* NiIr2O6 (001) surface [P42/mnm], 4.6 Å film: LDA (remark: doubtful) work function φ 5.2 eV
* dimanganese arsenide (Mn2As) [F-43m]: LDA (remark: doubtful: it includes the strain energy of another functional's geometry) formation energy -0.1 eV per atom
* tungsten monoboride (WB) [C2/c], Ir incorporated on the W sublattice (IrW), 1 in 14: SOGGA near-Fermi-level density of states (DOS, window half-width ≈ 0.4 eV) 0.390 states/eV per atom
* GaAl5In2Se4S4 [Cm]: rVV10 formation energy -0.7 eV per atom
* Au3AgLa4 [Pm]: r²SCAN volumetric mass density 9.366 g/cm3, avg. NN distance rNN 3.111 angstrom, unit-cell parameter a 5.944 angstrom, cell length b 4.892 angstrom, c lattice constant 7.649 angstrom, β (conventional cell) 90.18 °
* PtTe [R-3m], Ca incorporated on the Pt sublattice (CaPt), 12.5% Ca: LDA near-Fermi-level density of states (DOS, window half-width ≈ 0.4 eV) 0.489 states/eV per atom
* Sr2Ni3 [P-3m1], (10-10) surface, 3.5 Å film: PBEsol+DMFT largest long-lived d-shell local moment in the paramagnetic state 0.395 μB, largest unscreened (instantaneous) d-shell local moment 0.985 μB, quasiparticle mass enhancement 1/Z 2.485
* BaHOCl (010) surface [Pnma], 11.9 Å film: r2SCAN+rVV10 (remark: doubtful: it includes the strain energy of another functional's geometry) surface energy per unit area 0.4 J m-2
* FeMnSc2CGe2 (010) surface [Cm], 7.3 Å film: HSE06 (remark: doubtful) work function φ 4.1 eV
* Mg2SrH6 [P4/mmm], neutral H monovacancy (VH) (site 3 of 3), 72-atom cell: TASK computed energy separation between the highest filled and lowest empty states 2.378 eV
* OsBaTeO6 [P312], neutral Li interstitial defect (Li_i), 27-atom cell: AM05 total spin moment per cell 5 μB, maximum local spin moment 0.820 μB
* Zr3Co2Ge4 [C2/m]: PBEsol near-Fermi-level density of states (DOS, window half-width ≈ 0.4 eV) 0.621 states/eV per atom
* V3NbO10 [P1]: r²SCAN (remark: doubtful: the cell and its end members may not have kept one structure) mixing enthalpy with respect to C2/m Nb2O5 and C2/m V2O5 20.86 meV per atom
* orthorhombic iron disilicide, Cd incorporated on the Si sublattice (CdSi) (site 2 of 2), 3.12% Cd: HSE06 computed largest energy gap near the Fermi level 0.450 eV, computed energy separation between the highest filled and lowest empty states 0.446 eV, total spin moment per cell 1.992 μB, maximum local spin moment 1.960 μB; vs measured: undoped FeSi2 (β, orthorhombic, Cmce): band gap = 0.87 eV (298 K, direct)
* AlPt2Sc3 (100) surface [Immm], 3.5 Å film: HSE06 computed Eg 0.0 eV
* Y2Sc2Ge2N [I4/mmm], neutral C interstitial, 35-atom cell: mBEEF near-Fermi-level density of states (DOS, window half-width ≈ 0.4 eV) 0.468 states/eV per atom
* LaBaO2I [I4mm]: MACE-MPA-0 (machine-learned potential) atomic volume 27 Å³/atom
* ZrSc2O [Cmmm]: HSE06 (remark: doubtful: it includes the strain energy of another functional's geometry) formation energy -1.5 eV per atom
* In2Al5As6Sb [Cm], neutral Al vacancy (site 2 of 5), 42-atom cell: HSE06 computed largest energy gap near the Fermi level 1.385 eV, computed energy separation between the highest filled and lowest empty states 0.000 eV
* Sn3Cu2Au (11-20) surface [R-3], 7.3 Å film: HSEsol computed Eg 0.0 eV
* HgCd4Se5 (100) surface [I-4m2], 4.3 Å film: r²SCAN surface energy per unit area 0.3 J m-2
* Ga5P4Sb [I-4], neutral Ga monovacancy (VGa) (next to 3 P and 1 Sb), 30-atom cell, from the pure elements: r²SCAN E_form 3.9 eV
* HgK2Cs2Sb2 (11-20) surface [R-3m], 15.2 Å film: HSE06 surface energy per unit area 0.2 J m-2
* AlNbC [P4/nmm]: HLE17 near-Fermi-level density of states (DOS, window half-width ≈ 0.2 eV) 0.485 states/eV per atom